First-principles data

NiFeB2 [P2_1/m], (010)-oriented surface, 7.5 Å thick film by PBE (remark: doubtful) -> surface energy per unit area 2.94 J/m²
NbTiSrBaO6 [F-43m] by PBEsol -> DOS near EF (about ±0.4 eV) 0.204 states/eV per atom, mixing enthalpy with respect to I4/m Sr2TiNbO6 and I4/m Ba2TiNbO6 5.994 meV atom⁻¹
CuAu-ordered GaAlN2 [P-4m2], neutral N vacancy, 32-atom cell by PBEsol (remark: doubtful: the moment doesn't fit the electron count, so bands are partly filled on this k-mesh) -> calculated widest band gap in the vicinity of the Fermi level 2.311 eV, calculated energy gap between occupied and unoccupied states 0.000 eV
Mg2Li [R32], (10-10)-oriented surface, 9.5 Å thick film by MEAM (force field) -> surface energy per unit area 0.67 J/m²
Al4NiRhRu2 [R-3m], neutral vacancy on the Ni sublattice, 32-site supercell, all Δμ = 0 relative to the elemental phases by PBE -> formation energy 2.06 eV
GeSi2N4 [P2_1/m], (010)-oriented surface, 4.4 Å thick film by PBE+D3(BJ) -> E_vac − E_VBM 5.90 eV
AlGa2InP4 [Amm2], neutral Al-on-In antisite defect, calculated in a cell of 32 atoms by HSE06 -> calculated widest band gap in the vicinity of the Fermi level 2.056 eV, calculated energy gap between occupied and unoccupied states 2.056 eV
TaSi2 [P3212], neutral Ta vacancy, 27-atom cell by r2SCAN -> average nearest-neighbor outward relaxation at the defect site -0.074 angstrom, maximum atomic displacement in the host lattice 0.170 angstrom
SnNbS3Se [Cm] by rVV10 -> heat of formation -0.73 eV/atom
SrBaF2I2 [P2_1/m], (010)-oriented surface, 9.1 Å thick film by HSE06@PBE -> E_vac − E_VBM 6.64 eV
Sn2Pt2S3Se5 [Pm] by r2SCAN+rVV10 -> hole eff. mass (directional harmonic avg.) 0.441 mₑ
InGaAlN3 [P3m1], (11-20) surface, 6.5 Å film by PET-OMAD-S+D3(BJ) (machine-learned potential) -> surface energy per unit area 2.00 J/m²